Simulation summary

| formula | space group | case | method | calculated energy band gap [eV] |
|---|---|---|---|---|
| Al5Ni6Pb | Cmmm, No. 65 | - | DFT (PBEsol) | 0.00 |
| BiF3 | P6_3/mmc, No. 194 | at a pressure of 10 GPa | BEEF-vdW | 5.73 |
| B4Mg | Pnma, No. 62 | (001) in-plane biaxial strain of +3.6% | r²SCANh | 0.63 |
| AuBa4Pt2Zn | P-6m2, No. 187 | (11-20) in-plane biaxial strain of +1.6% | DFT (PBEsol) | 0.00 |
| MgO8Te2Zn | P2, No. 3 | - | HSE06@PBE | 3.01 |
| IrPb | P6_3/mmc, No. 194 | - | DFT (PBEsol) | 0.00 |
| Al4Au3GeLa2 | P-4m2, No. 115 | - | DFT (PBEsol) | 0.00 |
| SSe5Zr2 | Pm, No. 6 | - | HSE06+D3(BJ) | 1.10 |
| As2STe2 | R-3m, No. 166 | at the lattice parameters of Sc2STe2 | r²SCAN+rVV10 | 0.71 |
| Na2Fe2OSe2 | I4/mmm | spins up-down-up-down | DFT-LDA | 0.00 |
| LiLa2NbO6 | P21/c | +1% uniaxial strain along [001], other dimensions held | OFR2 | 3.57 |
| C3H6O | P21/c | at 3 GPa | r²SCAN+D3(BJ) | 3.89 |
| Ag2Ni5Sn | I4/mmm, No. 139 | at the lattice parameters of Ni5Cu2Sn | v2-sregTM | 0.00 |
| wolframite InO4Ta | P2/c, No. 13 | (010) in-plane biaxial strain of -1% | DD-RSH-CAM | 6.36 |
| Pd2S2SeSn | C2/m, No. 12 | - | HISS | 0.00 |
| Cd2O5U | C2/c, No. 15 | under biaxial strain of +3% in the (001) plane, other dimensions fixed | r2SCAN meta-GGA | 2.24 |